First-principles data

crystal	space group	case	method	result
ordered Ge0.5Sn0.25Si0.25O2	P1, triclinic	1/1 superlattice	PBEsol	D_calc 3.778 g/cm3; nearest-neighbor distance averaged over all atoms 1.719 Å; length of lattice vector a 4.970 Å; lattice constant b 5.038 Å; c-axis lattice parameter 7.374 Å; avg. distance from Si to its 4 NNs 1.632 Å
ordered In0.25Ga0.75P	Pmm2, orthorhombic	-	PBEsol	D_calc 4.363 g/cm3; nearest-neighbor distance averaged over all atoms 2.376 Å; length of lattice vector a 3.915 Å; lattice constant b 7.852 Å; c-axis lattice parameter 5.545 Å; avg. distance from P to its 4 NNs 2.403 Å
Fe2Co2PdPtNi2	Pmmm, orthorhombic	1/1 superlattice	PBEsol	D_calc 11.36 g/cm3; nearest-neighbor distance averaged over all atoms 2.535 Å; length of lattice vector a 3.572 Å; lattice constant b 3.598 Å; c-axis lattice parameter 7.374 Å; avg. distance from Pd to its 12 NNs 2.558 Å
CoNiGeSi	Pm	1 + 1 superlattice	PBE	D_calc 7.126 g/cm3; nearest-neighbor distance averaged over all atoms 2.312 Å; length of lattice vector a 5.342 Å; lattice constant b 3.222 Å; c-axis lattice parameter 5.912 Å; lattice parameter β (conventional cell) 90.28 °
CuAgPdSn	Pm, monoclinic	1/1 superlattice	PBEsol	D_calc 10.36 g/cm3; nearest-neighbor distance averaged over all atoms 2.730 Å; length of lattice vector a 4.813 Å; lattice constant b 4.525 Å; c-axis lattice parameter 5.837 Å; lattice parameter β (conventional cell) 90.13 °
ordered In0.5Ga0.5N	I-42d, tetragonal	-	PBE	D_calc 6.410 g/cm3; nearest-neighbor distance averaged over all atoms 2.031 Å; length of lattice vector a 4.820 Å; c-axis lattice parameter 9.480 Å; avg. distance from Ga to its 4 NNs 1.981 Å
ordered Ge0.5Sn0.5O2	P21/m, monoclinic	-	PBEsol	D_calc 5.804 g/cm3; nearest-neighbor distance averaged over all atoms 1.928 Å; length of lattice vector a 3.877 Å; lattice constant b 3.868 Å; c-axis lattice parameter 9.744 Å; lattice parameter β (conventional cell) 90.37 °
ordered CsSn0.5Ge0.5I2Br	Pmmm, orthorhombic	2/2 superlattice	PBEsol	D_calc 4.668 g/cm3; nearest-neighbor distance averaged over all atoms 3.141 Å; length of lattice vector a 5.612 Å; lattice constant b 8.062 Å; c-axis lattice parameter 17.68 Å; avg. distance from Ge to its 6 NNs 2.935 Å